Computed values

We ran PBEsol+DMFT on a Cd substitutional on vanadium (Cd_V) in V2MgO5 (Cmcm, orthorhombic) (25% Cd) and found that its largest long-lived d-shell local moment in the paramagnetic state is 0.993 Bohr magnetons and its maximum equal-time d-shell moment is 1.641 Bohr magnetons.
We ran PBEsol+DMFT on the (110) surface of NbFeIrAl (F-43m) (6.4 Å film) and found that its largest long-lived d-shell local moment in the paramagnetic state is 1.508 Bohr magnetons, its maximum equal-time d-shell moment is 2.229 Bohr magnetons and its quasiparticle mass enhancement 1/Z is 2.538.
We ran PBEsol+DMFT on a neutral Ti vacancy (site 1 of 2) in Ti3CoS6 (R-3) (30-atom cell) (remark: doubtful: the result may owe much to the strain of another method's geometry) and found that its largest long-lived d-shell local moment in the paramagnetic state is 1.285 Bohr magnetons and its maximum equal-time d-shell moment is 1.726 Bohr magnetons.
When Zn3Rh2Mg(0 1 0) surface (P2_1/m, monoclinic) (6.0 Å film) is calculated with PBEsol+DMFT, the largest long-lived d-shell local moment in the paramagnetic state is 0.049 Bohr magnetons, the maximum equal-time d-shell moment is 1.018 Bohr magnetons and the quasiparticle mass enhancement 1/Z is 1.079.
When Fe3Sn2Ge (P6/mmm) is calculated with PBEsol+DMFT (remark: not the ground state), the largest long-lived d-shell local moment in the paramagnetic state is 1.540 Bohr magnetons and the maximum equal-time d-shell moment is 2.189 Bohr magnetons.
When KCr3S5 (C2/m) is calculated with PBEsol+DMFT (remark: not the ground state), the largest long-lived d-shell local moment in the paramagnetic state is 3.103 Bohr magnetons and the maximum equal-time d-shell moment is 3.315 Bohr magnetons.
We ran PBEsol+DMFT on VMo3S3Se5 (P3m1, trigonal) and found that its largest long-lived d-shell local moment in the paramagnetic state is 0.554 Bohr magnetons and its maximum equal-time d-shell moment is 1.839 Bohr magnetons.
When Co3RhN (Pm-3m, cubic) is calculated with PBEsol+DMFT, the largest long-lived d-shell local moment in the paramagnetic state is 0.822 Bohr magnetons and the maximum equal-time d-shell moment is 1.644 Bohr magnetons.